First-principles data

Compound	Symmetry	Case	Method	Remark	Result
In2AlP2As	#8	-	AFQMC	-	energy of cohesion 3.600 eV per atom
Y4Au3Li	#123	-	HSE06	without LO-TO splitting	highest Γ-point phonon frequency 332 1/cm
Hf4SbAs3Bi4	I4mm	-	PET-OMat-S (machine-learned potential)	doubtful: the cell and its end members may not have kept one structure	energy relative to the composition-weighted average of HfAsBi and HfSbBi in their P4/nmm forms 19.28 meV per atom
SrAg2PbCl6	#148	-	r2SCAN+rVV10	-	volume per atom 28.4 Å^3/atom
HfV2SiC4	#156	on the lattice of HfCr2SiC4	SevenNet-l3i5 (machine-learned potential)	-	lowest zone-center optical phonon frequency (negative if imaginary) 56.17 1/cm
Zn4SSe2Te	P4/mmm	-	BEEF-vdW	-	near-Fermi-level density of states (DOS, window half-width ≈ 0.2 eV) 0.318 states/eV per atom
GeCl2	P212121	-	rVV10	-	lowest zone-center optical phonon frequency (negative if imaginary) 46.21 1/cm
CaPbHf2O6	Imm2	on the lattice of SrPbHf2O6	PBEsol	-	average nearest-neighbor distance ⟨dNN⟩ 2.170 Å; average nearest-neighbor distance at the 5-coordinate Ca site 2.454 Å